DFT results

Ni5Si, thin film exposing the (010) face, ≈11-Å-thick layer by HSE12s => calculated band gap 0.00 eV
MgLaSi2(110) surface (space group No. 141), slab thickness = 6.0 Å by PBEsol => calculated band gap 0.00 eV
VRu3Si2 (space group P4/mmm), (110) surface, 4.1 Å film by HSE06 => calculated band gap 0.00 eV
Mg4SnS3Te2 (space group No. 8) by WC => calculated band gap 0.49 eV
Al2NP (space group No. 1) by HSE06 => calculated band gap 0.91 eV
Zr2MnRh(110) surface (space group No. 123), slab thickness = 6.8 Å by HSE06 => calculated band gap 0.00 eV
SrMgH4(010) surface (space group No. 36), slab thickness = 6.6 Å by r2SCAN+rVV10 => calculated band gap 3.54 eV
BaSrBi4O8 (space group Cm) by HSE06+D3 (remark: doubtful: it relaxed to a cell whose proportions differ from the given one's by over 8%) => calculated band gap 3.88 eV
Ta2TiMo5 (space group No. 69) by HSE06 => calculated band gap 0.00 eV
ordered AgInTe0.5S1.5 (space group No. 5) by PBEsol => calculated band gap 0.21 eV
MgPb3TeS2Se (space group No. 1) by PBEsol => calculated band gap 0.37 eV
ScTi3 (space group Cmcm), (001) surface, 4.7 Å film by PBEsol => calculated band gap 0.00 eV
IrNi2 (space group I4/mmm), (001) surface, 20.6 Å film by HSE06 => calculated band gap 0.00 eV
In2AlAs3 (space group No. 36) by optB88-vdW => calculated band gap 0.27 eV
CsScS2 (space group No. 160) by HSE06 => calculated band gap 2.76 eV
ordered Al0.25Ga0.75Te0.5Se0.5 (space group No. 1) by B3LYP => calculated band gap 1.73 eV